DFT results

r2SCAN meta-GGA predicts that La₂Rh₅Zn₂In (P4/mbm, tetragonal) has a states at the Fermi level per eV per atom of its element (La 5d) of 0.36, a states at the Fermi level per eV per atom of its element (La 4f) of 0.055, a states at the Fermi level per eV per atom of its element (Rh 4d) of 0.51, a states at the Fermi level per eV per atom of its element (Zn 3d) of 0.012, a states at the Fermi level per eV per atom of its element (In 5s) of 0.061 and a states at the Fermi level per eV per atom of its element (In 5p) of 0.52.

r2SCAN meta-GGA gives K2Ca2Ge2O7 (P-31m) a field gradient Vzz (K) of -3.36 ×10²¹ V/m², a field gradient's asymmetry (K) of 0.00, a quadrupole coupling size (K) of 4.90 MHz, a highest NQR line (K) of 2.45 MHz, a field gradient Vzz (Ca) of -0.56 ×10²¹ V/m² and a field gradient's asymmetry (Ca) of 0.00.

r2SCAN meta-GGA predicts that Na4Nd3TmS8 (R-3m) has an electron density of states mass of 0.63 m_e, an effective density of conduction states at 300 K of 1.2e+19 per cm³, a distance to the next conduction band of 0.08 eV, a hole mass of 1.4 m_e, a hole density of states mass of 3.7 m_e and an effective density of valence states at 300 K of 1.8e+20 per cm³.

r2SCAN meta-GGA gives Co2Ni8Pd (C2/m) an elastic constant (C11) of 354 GPa, an elastic constant (C12) of 177 GPa, an elastic constant (C13) of 115 GPa, an elastic constant (C22) of 287 GPa, an elastic constant (C23) of 186 GPa and an elastic constant (C33) of 352 GPa.